Sr4Cl7F [P-43m, cubic] by DFT-LDA (remark: doubtful: the cell and its end members may not have kept one structure) → energy of mixing from SrF2 and SrCl2 in the Fm-3m structure 66.98 meV/atom